Simulation summary

TiSe2 (Fm-3m), at 2 GPa | HSEsol | highest spin moment of any atom 0.160 Bohr magnetons
La2NiSiTe6 (P4/mmm), at 5 GPa | PBE | calculated band gap 0.00 eV
SnCdO2 (Cmc21), at 1 GPa | rev-vdW-DF2 | V/N 15.1 A^3/atom
Bi2FeAlO6 (P4/mmm) | PBE | V/N 11.0 A^3/atom